First-principles data

formula; symmetry; case; functional; remark; result
monoclinic HfO2; P21/c; Sr on Hf's site, net spin 0 μB at charge 0 and 1 μB at charge -1, in a metastable form at charge 0; DD-r2SCAN; one charge is never the lowest (negative U); "acceptor level (0/−1) above Ev 1.45 eV; acceptor level (0/−1) below Ec 5.13 eV"
β-silicon carbide; -; C-site Bi; HSE06 + a hydrogenic model with r2SCAN's band mass; "spin-orbit coupling matters here, and is left out; this method missed its lab check"; "donor level (+1/0) above Ev 2.19 eV; donor level (+1/0) below Ec 0.04 eV"